Computed values

Within DFT-PBEsol, antifluorite K2PtCl6 (space group Fm-3m) is found to have a calculated Eg^dir of 1.696 eV.
Within PBE+D3(BJ), As substituting for S (site 3 of 3) in W2S3Se (space group P-6m2) (1 in 18) is found to have a substitutional energy of 2.12 eV.
Within RPBE, rhombohedral Na2TaNbO6 (space group R3) is found to have an electron band mass of 0.62 m₀.
The (010) surface of SnGeO4 (space group P21/c) (9.4 Å film) was studied in PBE0@PBE, where its calculated energy band gap equals 3.78 eV.
Within r2SCAN+D3(BJ), the (11-20) rhombohedral KYS2 surface (space group R-3m) (10.1 Å thin film) is found to have a γ_surf of 0.93 J m-2.
Within DFT (LDA), the (010) surface of HfSiO4 (space group Cmmm) (9.8 Å film) is found to have an electron affinity (EA) of 6.20 eV.
Within MS2, the (11-20) trigonal ordered CdSe0.5Te0.5 surface (space group P3m1) (6.8 Å thin film) (remark: doubtful: it includes the strain energy of another functional's geometry) is found to have a γ_surf of 0.26 J m-2.
Within PBE0@PBE, V_S[0] in orthorhombic AgInS2 (space group Fdd2) ((110)-oriented, in-plane biaxial strain of -1%, supercell size 32 atoms) is found to have a calculated maximum bandgap in the neighbourhood of the Fermi energy of 2.227 eV and a calculated HOMO-LUMO gap of 2.227 eV. When undoped AgInS2 (tetragonal chalcopyrite-type) is measured, the band gap is 1.87 eV.
Within DFT (LDA), the (11-20) surface of InSc2N3 (space group P3m1) (6.9 Å film) is found to have a calculated energy band gap of 1.29 eV.
Within WC, the (100) orthorhombic Fe3NiP2 surface (space group Pmn2_1) (3.5 Å thin film) is found to have an electronic DOS in a window of about ±0.2 eV centered on the Fermi energy of 0.863 states/eV per atom, a spin polarization near the Fermi level of -56.87 % and a largest local spin magnetic moment μ_spin of 2.302 μB.
InAs was studied in DFT-PBEsol (remark: doubtful), where its polycrystalline longitudinal elastic wave velocity vl equals 3.934 km s⁻¹, its transverse wave speed cT in a polycrystalline solid equals 2.025 km s⁻¹ and its Debye characteristic temperature from elastic data equals 221.6 K. Measurements on InAs (F-43m) find a longitudinal speed of sound of 4.2 km/s, a transverse speed of sound of 2.35 km/s and a Debye temperature of 251 K (zincblende, 0 K, from elastic constants).
The (11-20) surface of CoAgSi4 (space group R-3m) (5.7 Å film) was studied in DFT-PBEsol, where its E_vac − EF equals 4.78 eV.
A 2D sheet of monoclinic ordered WSe1.5S0.5 (space group Cm) (1-layer) was studied in PBE+D3(BJ), where its heat of formation equals -0.54 eV atom⁻¹.
Within SCAN, a neutral Mg vacancy in wurtzite MgTe (space group P63mc) (36-atom cell) (remark: doubtful) is found to have a cell spin magnetic moment of 2 μB.
the (001) orthorhombic MgCuAl2 surface (space group Cmcm) (14.1 Å thin film) was studied in PET-OMat-S (machine-learned potential), where its γ_surf equals 1.35 J m-2.
A 2D sheet of MoO3-II (space group P2_1/m) (2L) was studied in DFT (LDA), where its VBM depth below vacuum equals 8.73 eV. Measurements on MoO3 (Pnma) find an ionisation energy of 9.5 eV.
V_Sn[0] in a sheet of SnO (O-rich environment, 36 atoms per supercell) was studied in DFT (LDA), where its formation energy equals 0.67 eV.
Within PBE+D4, tetragonal In3AsP2 (space group P4mm) (remark: doubtful: it includes the strain energy of another functional's geometry) is found to have a heat of formation of -0.04 eV atom⁻¹.
the (10-10) wurtzite GaAs surface (14.0 Å thin film) was studied in PBE0@PBE, where its calculated energy band gap equals 2.01 eV. Experimentally, bulk GaAs (phase not stated) has a band gap of 1.42 eV (300 K, from Varshni fit).
Within PBE+D3(BJ), Sb2SSeTe (space group R3m) is found to have an elastic stiffness c13 of 24.46 GPa, an elastic stiffness c33 of 44.61 GPa, an elastic stiffness c44 of 32.31 GPa and a VRH Poisson's ratio of 0.238.
rock-salt NaCl (space group Fm-3m) was studied in DFT-PBE, where its VRH shear modulus G equals 14.19 GPa, its Young's modulus (Voigt–Reuss–Hill average) equals 35.51 GPa, its elastic stiffness c11 equals 47.04 GPa, its elastic stiffness c12 equals 12.18 GPa, its elastic stiffness c44 equals 12.36 GPa and its VRH Poisson's ratio equals 0.251. In experiments on it, the shear modulus is 14.5 GPa (rock salt, 300 K, Hill average of measured single-crystal elastic constants, Brillouin scattering), the Young's modulus is 40 GPa (polycrystal, hot forged), the C11 is 48.6 GPa (single crystal, 298 K), the C12 is 12.3 GPa (rock-salt, single crystal, 293 K), the C44 is 12.84 GPa (halite, single crystal, 298 K) and the Poisson's ratio is 0.25 (298 K).
Within DFT-PBEsol, the (001) face of low cristobalite (SiO2) (21.1 Å thin film) is found to have a calculated energy band gap of 3.83 eV. When bulk SiO2 (phase not stated) is measured, the band gap is 9.0 eV (300 K).
Within PW91, the (100) tetragonal In3P2Sb surface (space group I-4m2) (4.3 Å thin film) (remark: doubtful: it includes the strain energy of another functional's geometry) is found to have a γ_surf of 0.38 J m-2.
monoclinic AlGaPAs (space group Pm) was studied in DFT-PBEsol, where its B0 equals 78 GPa.